First-principles data

crystal  symmetry  functional  result
TlScSe2  R-3m, no. 166  Boltzmann equation in r²SCAN+rVV10  wave-like tunneling fraction of the lattice thermal conductivity at 300 K from the Boltzmann transport equation with r2SCAN 5.67 %; κ_L,max/κ_L,min at 300 K (r2SCAN, BTE) 1.46; minimum principal component of κ_ph(300 K) from the BTE at the r²SCAN level 1.34 W/(m K); mean phonon Γ/ω at 300 K (r2SCAN BTE) 4.08 %; isotropically averaged lattice contribution to the thermal conductivity at 300 K (vdW-corrected r2SCAN) 1.75 W/(m K)
MnTi2F9  Cc, no. 9  r²SCAN+U  theoretical E_gap 0.6 eV
Hf3Zr5N8  R-3m  r²SCAN, at 300 K with vibrations  V(300 K) from r2SCAN with phonon contributions 12.00 Å^3/atom
InAl2N3  Cmc2_1, no. 36  r²SCAN  theoretical E_gap 2.8 eV